Simulation summary

Mg migration by the interstitial mechanism in C (space group Fd-3m) (diamond-cubic, charge +2) was studied in HSE06, where its E$_{mig}$ for 3D diffusion equals 2.11 eV.

Within r²SCAN+rVV10 with HSE06 band edges, the C vacancy (V$_\text{C}$) in C$_{12}$H$_{12}$CaN$_2$O$_8$ (space group P2$_1$/c, #14) (site multiplicity 4, Wyckoff letter e, coordinates 0.28 0.58 0.06) is found to have an unpaired-spin count for q = +1 of 1, an unpaired-spin count for q = 0 of 0.00 and an unpaired-spin count for q = -1 of 1.

Within r2SCAN, the MgZn$_7$O$_8$ (11$\bar{2}$0) surface (space group P3m1, #156) (terminated by a half layer of Zn$_4$O$_4$, with MgZn$_3$O$_4$ beneath, from the bulk band edges) is found to have an IP of 6.3 eV.

Within r²SCAN with HSE06 band edges, O on P's site in CuIn2PS2 (space group I-4m2) (in the growth that favours it most) (remark: further charges may be stable) is found to have an E$_{form}$ at the VBM (q = -1) of 2.30 eV.

Within r2SCAN, the (111) surface of TiRuRhGa (space group F-43m) (ending in half a plane of Rh over Ga and, on the other side, ending in half a plane of Rh over Ti) is found to have a surface energy γ̄ (mean of top and bottom surfaces) of 2.92 J/m2 and an average isotropic surface stress (positive = tensile) of 2.3 N/m.

the Fe$_3$B$_2$ (110) surface (space group P4/mbm, #127) (Fe-terminated, with 2 Fe beneath) was studied in r2SCAN, where its workfunction equals 4.6 eV.

Within r²SCAN with HSE06 band edges, O vacancy in Sr4Cu2O7 (space group P21/c) (site 4e at 0.0 0.51 0.77, in equilibrium with the phases into which the crystal would decompose) (remark: further charges may be stable) is found to have a defect formation energy at mid-gap of 0.28 eV.

The Al-F pair (Al$_\text{Ga}$–F$_\text{i}$) in hexagonal gallium(III) nitride was studied in r2SCAN (remark: Al_Ga–F_i can rearrange into a lower defect), where its transition level (-/+) above E$_v$ equals 0.09 eV.

Zn vacancy in Cd3ZnS4 (space group P-43m) (in the growth that favours it most) was studied in r²SCAN with HSE06 band edges (remark: further charges may be stable), where its defect formation energy at mid-gap equals 2.18 eV.

Within r2SCAN, the BaPtZnSn$_2$ (001) surface (space group P4/nmm, #129) (Ba-terminated, with Sn beneath) is found to have a workfunction of 2.1 eV.

Within r2SCAN, a dilute Ru solute in MnPt (space group P4/mmm) (remark: it replaces Pt) is found to have a solution energy at the solubility limit of 0.01 eV and a misfit volume ΔV of -2.5 Å³ per solute atom.

the SrMg$_2$Bi$_2$ (10$\bar{1}$0) surface (space group P$\bar{3}$m1, #164) (terminated by a half layer of Sr, with MgBi beneath) was studied in r²SCAN+rVV10, where its surface LUMO depth below the bulk conduction band minimum equals 0.19 eV and its azimuthally averaged tensile surface stress equals -0.3 N/m.

the BaAu$_2$ (0001) surface (space group P6/mmm, #191) (terminated by a half layer of Ba, with 2 Au beneath) was studied in r2SCAN, where its azimuthally averaged tensile surface stress equals 0.2 N/m.

Within r²SCAN+rVV10, the (001) surface of Sc4AsTe4 (space group C2/m) (ending in Te over Sc and Te) is found to have a surface energy per unit area of 0.4 J/m2.

Within r²SCAN+rVV10, the Hg$_2$GeSiAs$_4$ (001) surface (space group I$\bar{4}$, #82) (terminated by a half layer of HgGe, with 2 As beneath) is found to have a surface energy γ̄ (mean of top and bottom surfaces) of 0.78 J/m2 and an average isotropic surface stress (positive = tensile) of 0.8 N/m.

Within r2SCAN, the BiIrO$_4$ (10$\bar{1}$) surface (space group P2$_1$/c, #14) (Bi-terminated, with IrO beneath) is found to have a local magnetic moment of the topmost Ir atoms of 0.00 μB.